DFT results

r2SCAN+rVV10 run on pristine Ru(0001), (ethylcyclopentadienyl)(pyrrolyl)ruthenium adsorbed on a full inhibitor layer of acetic acid (bound by AcOH → C2H3O2* + ½ H2; 7.6 per nm²), less one molecule per cell,, cell footprint 1.57 nm² finished: minimum C(molecule)–H(inhibitor) distance = 2.52 Å, vertical distance of the precursor's Ru above the undisturbed layer's highest heavy atom = 3.2 Å, adsorbate net charge from Bader analysis = 0.02 e
HSE06 on r2SCAN geometries run on a-InGaZnO4, O atom (bonded to 2 In and 1 Ga; 2.88 Å from the defect) at interstitial H (charge -1; as H on metal; nearest metals Zn at 1.7 Å, In at 1.9 Å, Zn at 2.4 Å, In at 3.1 Å and Ga at 3.5 Å) (remark: such values missed their lab check; a learned potential made the glass; usually not the lowest form at this charge) finished: ¹⁷O quadrupole coupling constant (C_Q) = 4.61 MHz
r2SCAN+rVV10 run on (0001) LaF3 surface, reaction La* + 3 F* + iPrOH(g) → La vacancy + LaF2(OiPr)(g) + HF(g) at a top La atom (originally bonded to 9 F), simulation cell with a 1.33 nm² cross-section parallel to the surface (remark: this method missed its lab check on which materials etch) finished: overall ΔE per removed atom = 6.94 eV
PBE0-D3(BJ)//ωB97X-D3(BJ) run on gas-phase dissociative electron attachment e⁻ + Mo(NtBu)2H → Mo(NtBu)H⁻ + NtBu (remark: not checked against measurements; a ground state's spin is unsure) finished: 0 K thermochemical limit for the reaction = 4.00 eV
r2SCAN ΔSCF on r2SCAN+rVV10 geometries run on silicon (100) surface in the 2×1 reconstruction with one hydrogen atom bonded to each dimer atom, Cl atom (in Cl3Ga; bonded to Ga, and to Si of the surface) of reacted GaCl3 (inserted into a surface Si-Si bond), surface concentration Γ = 0.85 nm⁻² (remark: its lab check passed, but had no case like this; other products may be lower) finished: Cl 2p3/2 binding energy (referenced to the vacuum level of the adsorbate-free surface, calibrated to one measured line) = 204.46 eV
r2SCAN+rVV10 run on a free-standing (001) film of 6 cation layers cut from polar orthorhombic (Pca21) HfO2, polar axis c, 1×2 cell, with 1 × (O²⁻ added on the positive face and O²⁻ taken off on the negative face) per 52 Å² cell (remark: not checked against measurements) finished: surface stress component parallel to the 5.01 Å lattice vector (positive = tensile) = -0.10 N/m, in-plane surface stress normal to the 5.01 Å lattice vector (positive = tensile) = 1.55 N/m, absolute off-diagonal component of the surface stress tensor, with one axis along the 5.01 Å cell edge = 0.55 N/m
PBEsol + Landauer transport run on the bcc Mo(110) / 28.3 O atoms per nm² / bcc W(110) junction, listed from the bottom up, strained by up to 0.3%, close-packed rows parallel (remark: the same calculation in r2SCAN missed its lab check on sharp joins of pure metals; an idealized interface; its magnetic state is unsure) finished: ASR (area-specific resistance) = 14.8 fΩ m², mean probability of electron backscattering into the lower Mo for incidence from that side = 94.7 %, average electron reflection coefficient, incident from the top W = 92.9 %, area-normalized Landauer conductance = 0.06340 ×10¹⁵ S/m²
B2GP-PLYP-D3(BJ)//ωB97X-D3(BJ) run on the gas-phase dissociative ionization e⁻ + TiCl2(NEt2) → TiCl(NEt2) + Cl⁺ + 2 e⁻ (remark: not checked against measurements) finished: 0 K thermochemical limit for the reaction = 17.77 eV